## tetragonal Rh₂VSn (I4/mmm)
DFT-r2SCAN results
remark: the magnetic order is undecided
highest magnetic moment on any atom: 1.68 μ_B
spontaneous magnetization: 0.36 T
magnitude of the spin polarisation P at the Fermi energy: 61 %
energy of the lowest non-ferromagnetic order relative to the ferromagnetic state: 0.0 meV per magnetic atom

## chalcopyrite silver aluminium diselenide (I-42d)
DFT-HSE06 results
computed smallest direct band-gap energy E_g,dir: 2.34 eV
experimental value: band gap = 2.55 eV (chalcopyrite)

## cubic Sc₂PdGe (Fm-3m)
DFT-r2SCAN results
B_0: 107 GPa

## Y3InO6 (Ia-3), (111) surface, against: water
band alignment in G0W0 (on r2SCAN's bands) results
G0W0 ionization potential: 7.59 eV
E_vac − E_CBM (G_0W_0): 3.07 eV
CBM energy above the H⁺/H₂ redox level at pH 7 (G₀W₀): 0.96 eV
OER overpotential χ(O₂) supplied by the G₀W₀ valence band edge at pH 7: 2.33 eV
G₀W₀ minimum band-edge margin for overall water splitting at neutral pH on the lowest-energy surface: 0.96 eV

## trigonal Sc₃Sb₂Se (P-3m1)
r2SCAN+rVV10 results
formation enthalpy: -1.36 eV atom⁻¹

## orthorhombic MgZn₃Se₄ (Pmn2₁)
r2SCAN+rVV10 results
shear modulus G: 25 GPa
elastic modulus: 65 GPa

## orthorhombic SrIn (Fdd2)
DFT-r2SCAN results
average volume per atom: 34.4 Å³ per atom

## monoclinic C₄P₂F₁₂ (P2₁/c)
r2SCAN+rVV10 results
total magnetic moment per atom: 0.00 μB/atom

## tetragonal SmCo₄Sn₆ (I-42m)
r2SCAN+rVV10 results
remark: 4f moments left out
total magnetic moment per atom: 0.17 μB/atom

## monoclinic Ag₂CdGeTeSe₃ (Cm)
DFT-HSE06 results
computed smallest direct band-gap energy E_g,dir: 0.69 eV
computed band gap including spin-orbit coupling: 0.61 eV

## orthorhombic Pd₃Ag₅ (Cmmm)
DFT-r2SCAN results
total magnetic moment per atom: 0.00 μB/atom

## CdBeTe2 (I-42d)
r2SCAN+rVV10 results
shear modulus G: 24 GPa
elastic modulus: 63 GPa

## (211)-oriented L21 ScAu₂In surface
r2SCAN+rVV10 results
specific surface energy: 1.39 J m-2

## Zr2Ni3P3 (Pnma)
DFT-r2SCAN results
total magnetic moment per atom: 0.00 μB/atom

## ThGe3 (Pm-3m)
DFT-r2SCAN results
mass density: 8.83 g/cc
energy relative to competing phases: 108 meV atom⁻¹
E_coh: 4.79 eV atom⁻¹
D(E_F): 0.61 per eV per atom

## Be2SnSiAs4 (I-4)
DFT-HSE06 results
computed smallest direct band-gap energy E_g,dir: 1.67 eV
computed band gap including spin-orbit coupling: 1.18 eV

## HfPd7P2 (I4/mmm), (001) surface
DFT-r2SCAN results
energy of oxygen adsorption with the regularized-restored SCAN (r²SCAN) functional: 0.044 eV
r2SCAN E_ad(OOH): 3.41 eV
difference in adsorption energy (O minus OOH) at the r2SCAN level: -3.36 eV

## Y8Sc23RuO48 (P2)
DFT-HSE06 results
computed band gap E_g: 2.75 eV

## tetragonal Th₂Pd₂Sb (P4/mbm)
DFT-r2SCAN results
total magnetic moment per atom: 0.00 μB/atom

## monoclinic Ba₇ScTa₁₆O₄₈ (Cm)
B3LYP results
average volume per atom: 15.9 Å³ per atom

## cubic Mg₁₆CdAl₁₂ (I-43m)
DFT-r2SCAN results
total magnetic moment per atom: 0.00 μB/atom

## (10-14)-oriented rhombohedral Ti₃N₂ surface (R-3c)
r2SCAN+rVV10 results
specific surface energy: 2.77 J m-2

## orthorhombic Ba₂Pd₃In₅ (Ibam)
DFT-r2SCAN results
average volume per atom: 26.0 Å³ per atom

## (01-12)-oriented rhombohedral GdBN₂ surface (R-3c)
r2SCAN+rVV10 results
remark: about 1.5 eV more on a face of like energy
CBM depth below vacuum (semi-local functional): 1.01 eV
semilocal ionisation potential IP = E_vac − E_V: 3.59 eV